Computed values

When Sr2Pd4Bi3As (space group P-4m2) is calculated with DFT (r2SCAN), the reflectance at 450 nm is 31 %, the reflectance at 550 nm is 46 %, the reflectance at 633 nm is 60 % and the reflectance at 650 nm is 62 %.
We ran DFT (r2SCAN) on Ba2Au5Ge (space group Imm2) and found that its reflectance at 450 nm is 45 %, its reflectance at 550 nm is 47 %, its reflectance at 633 nm is 48 % and its reflectance at 650 nm is 48 %.
When PtPd$_{6}$CaSr$_{2}$B$_{2}$ (space group R$\bar{3}$m) is calculated with DFT (r2SCAN), the reflectance at 450 nm is 50 %, the reflectance at 550 nm is 52 %, the reflectance at 633 nm is 55 % and the reflectance at 650 nm is 55 %.
When PtLaCa (space group Amm2) is calculated with DFT (r2SCAN), the reflectance at 450 nm is 35 %, the reflectance at 550 nm is 49 %, the reflectance at 633 nm is 58 % and the reflectance at 650 nm is 59 %.
We ran DFT (r2SCAN) on InAu$_{8}$Mg$_{2}$ (space group Immm) and found that its reflectance at 450 nm is 68 %, its reflectance at 550 nm is 75 %, its reflectance at 633 nm is 78 % and its reflectance at 650 nm is 78 %.
When In$_{2}$NiYb (space group Cmcm) is calculated with DFT (r2SCAN), the reflectance at 450 nm is 51 %, the reflectance at 550 nm is 54 %, the reflectance at 633 nm is 49 % and the reflectance at 650 nm is 49 %.
When CuPd$_{2}$Mg$_{3}$ (space group P4/mmm) is calculated with DFT (r2SCAN), the reflectance at 450 nm is 63 %, the reflectance at 550 nm is 68 %, the reflectance at 633 nm is 77 % and the reflectance at 650 nm is 79 %.
We ran DFT (r2SCAN) on Pt$_{2}$RhSc$_{8}$ (space group C2/m) and found that its reflectance at 450 nm is 38 %, its reflectance at 550 nm is 47 %, its reflectance at 633 nm is 51 % and its reflectance at 650 nm is 51 %.
We ran DFT (r2SCAN) on Ta2WMo6 (space group C2/m) and found that its reflectance at 450 nm is 59 %, its reflectance at 550 nm is 58 %, its reflectance at 633 nm is 60 % and its reflectance at 650 nm is 61 %.
We ran DFT (r2SCAN) on Co$_{3}$TiH (space group Pm$\bar{3}$m) and found that its reflectance at 450 nm is 64 %, its reflectance at 550 nm is 69 %, its reflectance at 633 nm is 65 % and its reflectance at 650 nm is 65 %.
When NdCuSi (space group P63/mmc) is calculated with DFT (r2SCAN), the reflectance at 450 nm is 30 %, the reflectance at 550 nm is 33 %, the reflectance at 633 nm is 47 % and the reflectance at 650 nm is 51 %.
When La8NiGa2 (space group C2/m) is calculated with DFT (r2SCAN), the reflectance at 450 nm is 63 %, the reflectance at 550 nm is 64 %, the reflectance at 633 nm is 64 % and the reflectance at 650 nm is 64 %.
When LaAuN (space group P4/nmm) is calculated with DFT (r2SCAN), the reflectance at 450 nm is 29 %, the reflectance at 550 nm is 35 %, the reflectance at 633 nm is 37 % and the reflectance at 650 nm is 37 %.
When ZnRh$_{2}$La$_{2}$ (space group P4/mbm) is calculated with DFT (r2SCAN), the reflectance at 450 nm is 52 %, the reflectance at 550 nm is 59 %, the reflectance at 633 nm is 55 % and the reflectance at 650 nm is 55 %.
When GaAu$_{3}$Ag$_{12}$ (space group P4/mmm) is calculated with DFT (r2SCAN), the reflectance at 450 nm is 81 %, the reflectance at 550 nm is 89 %, the reflectance at 633 nm is 89 % and the reflectance at 650 nm is 89 %.
We ran DFT (r2SCAN) on Nb2Ga (space group P42/mnm) and found that its reflectance at 450 nm is 54 %, its reflectance at 550 nm is 57 %, its reflectance at 633 nm is 62 % and its reflectance at 650 nm is 62 %.
When Ca4Ag2O (space group I4/mmm) is calculated with DFT (r2SCAN), the reflectance at 450 nm is 24 %, the reflectance at 550 nm is 65 %, the reflectance at 633 nm is 64 % and the reflectance at 650 nm is 65 %.
We ran DFT (r2SCAN) on GaPtRhMn (space group I$\bar{4}$m2) and found that its reflectance at 450 nm is 59 %, its reflectance at 550 nm is 58 %, its reflectance at 633 nm is 56 % and its reflectance at 650 nm is 56 %.
We ran DFT (r2SCAN) on In$_{4}$Pd$_{5}$Hf (space group P4/mmm) and found that its reflectance at 450 nm is 39 %, its reflectance at 550 nm is 54 %, its reflectance at 633 nm is 63 % and its reflectance at 650 nm is 64 %.
When Ca2Ag2Sn (space group C2/c) is calculated with DFT (r2SCAN), the reflectance at 450 nm is 59 %, the reflectance at 550 nm is 61 %, the reflectance at 633 nm is 61 % and the reflectance at 650 nm is 61 %.
When Zn$_{2}$Au$_{3}$Cu$_{4}$ (space group P$\bar{1}$) is calculated with DFT (r2SCAN), the reflectance at 450 nm is 48 %, the reflectance at 550 nm is 70 %, the reflectance at 633 nm is 85 % and the reflectance at 650 nm is 87 %.
We ran r²SCAN+rVV10 on CoSrB (space group P4/nmm) and found that its reflectance at 450 nm is 27 %, its reflectance at 550 nm is 36 %, its reflectance at 633 nm is 38 % and its reflectance at 650 nm is 38 %.
We ran DFT (r2SCAN) on AlPt$_{2}$La (space group Pnma) and found that its reflectance at 450 nm is 52 %, its reflectance at 550 nm is 54 %, its reflectance at 633 nm is 56 % and its reflectance at 650 nm is 55 %.
When Sn$_{2}$CuPdBa (space group P4/nmm) is calculated with DFT (r2SCAN), the reflectance at 450 nm is 29 %, the reflectance at 550 nm is 60 %, the reflectance at 633 nm is 66 % and the reflectance at 650 nm is 66 %.